DFT results

compound; case; theory; remark; result
bare TiN(100) surface; F atom (bonded to C, and to Ti of the surface) of intact adsorbed CH3F, coverage 0.86 per nm²; PBEsol ΔSCF on r2SCAN+rVV10 geometries; not checked against measurements; core-level F 1s binding-energy shift (relative to F bonded to C in gaseous CH3F, after adding the adsorbate-free surface's work function) -2.23 eV
α-cristobalite SiO2(101) with 2.4 OSiMe3 and 2.4 OH per nm²; "F atom (in C5H2F6O2; bonded to C; one of 6 alike) of reacted hexafluoroacetylacetone (enol) (turned into C6H5F6O2 (with CH3 from the slab, on Si)), coverage 0.61 per nm²"; HSE06 ΔSCF on r2SCAN+rVV10 geometries; "not checked against measurements; one of several forms of this termination; other products may be lower"; core-level F 1s binding-energy shift (relative to F bonded to C in gaseous Hhfac, a mean over 6 such atoms) -1.49 eV